DFT results

compound & symmetry & functional & remark & lowest optical phonon at the zone centre (negative if imaginary) [cm⁻¹] \\
\hline
Zr$_2$AuAg & Pmmm & HSE & doubtful: it relaxed to a cell whose proportions differ from the given one's by over 8% & 79.37 \\